Calculated properties

adsorbed Si3H8 + adsorbed Br → adsorbed SiH3SiH2SiH2 + adsorbed HBr on Si-terminated NbSi2(10-12) / optB88-vdW//rev-vdW-DF2 (remark: not checked against measurements) / reaction energy with each species adsorbed separately 0.81 eV
CHCC(O)CHC(ads) → CCHCO(ads) + CHC(ads) on Ir(211) / RPBE//rev-vdW-DF2 (remark: not checked against measurements) / reaction energy with each species adsorbed separately -0.56 eV
B- and P-doped silica glass with B:P:Si = 3:2:14 (simulated as Si28B6P4O75), reaction P=O + H2O → P(OH)-OH of one molecule with one P=O bond, for one 1.46 Å P=O bond chosen for a low-energy transition state, attacked P bonded to 4 O, double-bonded O to 1 P / rev-vdW-DF2 on r2SCAN+rVV10 geometries (remark: the same calculation in r2SCAN+rVV10 missed its lab check on reaction energies; the glass is a bond-switching model; other bonds change too) / reaction energy relative to the gas-phase molecule and the pristine glass (negative = exothermic) 0.05 eV
(0001) surface of β-Si3N4 with 6.0 OH and 6.0 NH groups per square nanometre, reaction BuSH → SBu* + H* (by S-H scission, opening one of the surface's Si-N bonds; BuSH = butanethiol), 1.50 nm² supercell / HSE06-D3(BJ)//r2SCAN+rVV10 (remark: not checked against measurements; the slab has a lower form) / reaction energy to the adsorbed products, relative to the separated reactants 0.96 eV
the reaction BN* → B* + N* on Al/Sc-terminated Al3Sc(111) / r2SCAN+rVV10//rev-vdW-DF2 (remark: not checked against measurements; the surface itself rearranges; an adsorbed atom has sunk below the surface) / reaction energy with each species adsorbed separately 0.67 eV
loss of one H atom from adsorbed CH3CH(CH3)NH2 to the Al/Ni-terminated NiAl(110) surface, leaving CH3CH(CH3)NH* and H* / optB88-vdW//rev-vdW-DF2 (remark: not checked against measurements) / reaction energy with each species adsorbed separately 0.17 eV
the reaction TiI4* + AlCl3* → AlCl3I* + TiI3* on Al-terminated Al3Ti(110) / rev-vdW-DF2 (remark: this method puts whole depositions too far uphill) / reaction energy with each species adsorbed separately 0.76 eV
the reaction Mo(NH)(OH)Cl* → Mo(OH)Cl* + NH* on Mo/N-terminated β-Mo2N(001) / r2SCAN+rVV10//rev-vdW-DF2 (remark: this method puts whole depositions too far uphill) / reaction energy with each species adsorbed separately 0.17 eV
splitting of chemisorbed CH2NCH into adsorbed CH2NC and a hydrogen adatom on Si-terminated NiSi2(111) / r2SCAN+rVV10//rev-vdW-DF2 (remark: not checked against measurements; the surface itself rearranges) / reaction energy with each species adsorbed separately 0.24 eV
the reaction BH2Cl* → BH2* + Cl* on Ru(0001) / optB88-vdW//rev-vdW-DF2 (remark: not checked against measurements) / reaction energy with each species adsorbed separately -0.44 eV
CH3CH2CHCH2(a) → CH3CHCHCH2(a) + H(a) on the Rh(211) facet / r2SCAN+rVV10//rev-vdW-DF2 (remark: not checked against measurements; the slab's lower magnetic state isn't used) / reaction energy with each species adsorbed separately -0.60 eV
clean W(110), reaction HfCpCl3 → Hf(C5H5)Cl2* + Cl* (HfCpCl3 = trichloro(cyclopentadienyl)hafnium) at a full inhibitor layer of aniline (bound by aniline → C6H6N* + ½ H2; 2.0 per nm²), 1.48 nm² supercell / rev-vdW-DF2//r2SCAN+rVV10 (remark: not checked against measurements) / reaction energy to the adsorbed products, relative to the separated reactants -0.88 eV